Calculated properties

compound  method  remark  activation barrier from the separately adsorbed reactants [eV]
the reaction Ti(N(CH3)2)2Cl2* + Al(CH3)2Cl* → Ti(N(CH3)2)2Cl* + Al(CH3)2Cl2* on Al-terminated γ-TiAl(110)  RPBE//rev-vdW-DF2  may include the slab's own magnetism; close to its periodic image, so may depend on the cell's size; further bonds break past the saddle  1.06
Al(CH$_{3}$CH(CH$_{2}$)CH$_{3}$)3Cl* + Ta(CH$_{3}$)$_{3}$Cl* → Al(CH$_{3}$CH(CH$_{2}$)CH$_{3}$)2Cl* + Ta(CH$_{3}$CH(CH$_{2}$)CH$_{3}$)(CH$_{3}$)$_{3}$Cl* on the Al-terminated Al$_{3}$Ta(110) surface  rev-vdW-DF2  this method missed its lab check  2.47
reaction of Rh(CH₃CH(CH₂)CH₃)Cl₂* with H* to form RhCl₂* and CH₃CH(CH₃)CH₃* on Al/Rh-terminated RhAl(110)  r²SCAN+rVV10//rev-vdW-DF2  the same calculation in rev-vdW-DF2 missed its lab check  0.77
elementary step cyclo[CCHCH$_{2}$CHCHCHCH$_{2}$CH]* + O* -> cyclo[CCCH$_{2}$CHCHCHCH$_{2}$CH]* + OH* on the Rh(111) surface  RPBE//rev-vdW-DF2  -  1.36
reaction TaNF* + H* → TaN* + HF* on N-terminated ε-TaN(10-11)  RPBE//rev-vdW-DF2  a reactant or product has no intact minimum  3.75
the reaction WCl5* + SiCl3* → WCl4* + SiCl4* on Si-terminated tetragonal WSi2(112)  r²SCAN+rVV10//rev-vdW-DF2  the same calculation in rev-vdW-DF2 missed its lab check; the saddle is mainly another motion than the bond's breaking; a reactant or product has no intact minimum; further bonds break past the saddle  1.34
reaction SiCH3* + H* → CH4* + Si* on Si-terminated C54-TiSi2(111)  rev-vdW-DF2  this method missed its lab check  2.19
Ru(CH$_{2}$CHCHCH$_{2}$)* + O* → Ru(CH$_{2}$CHCHCH)* + OH* step on the (10-11) surface of Ru  RPBE//rev-vdW-DF2  -  1.45
reaction Ni(CH2CHCH2)* + H* → Ni* + CH3CHCH2* on Ni-terminated δ-Ni2Si(100) (axes b < a < c)  r²SCAN+rVV10//rev-vdW-DF2  the same calculation in rev-vdW-DF2 missed its lab check; the saddle is only one stage's, and another may be higher; DFT didn't follow the whole path  0.43
the reaction CH2CHC* + O* → CH2CC* + OH* on Ir(211)  r²SCAN+rVV10//rev-vdW-DF2  the same calculation in rev-vdW-DF2 missed its lab check  1.83
Ti(CH$_{3}$)Cl$_{2}$* + AlH$_{3}$Cl* → TiH(CH$_{3}$)Cl$_{2}$* + AlH$_{2}$Cl* on Al$_{3}$Ti(110) (Al termination)  optB88-vdW//rev-vdW-DF2  the same calculation in rev-vdW-DF2 missed its lab check  0.27
reaction Cu(Cp)* + H* → Cu* + CpH* on Cu(111)  r²SCAN+rVV10//rev-vdW-DF2  the same calculation in rev-vdW-DF2 missed its lab check; only an estimate, as no saddle converged  1.39
RhF$_{6}$* + H* → RhF$_{5}$* + HF* on Si-terminated RhSi(011) (MnP-type, b < a < c)  optB88-vdW//rev-vdW-DF2  the same calculation in rev-vdW-DF2 missed its lab check; only an estimate, as no saddle converged; further bonds break past the saddle  1.27
the reaction CH3CH* + O* → CH3C* + OH* on Co(0001)  rev-vdW-DF2  this method missed its lab check  1.06
reaction Si3H8* + I* → SiH3SiH2SiH2* + HI* on Si-terminated ZrSi2(021) (axes c < a < b)  r²SCAN+rVV10//rev-vdW-DF2  the same calculation in rev-vdW-DF2 missed its lab check; a pose with a barely broken bond is lower; the barrier may be too low, as DFT didn't follow the whole path  1.59
MoF$_{6}$* + Al* → MoF$_{5}$* + AlF* step on the (110) surface of Mo  rev-vdW-DF2  this method missed its lab check; an adsorbed state has a lower form, perhaps behind a barrier; the barrier may be too low, as DFT didn't follow the whole path  0.25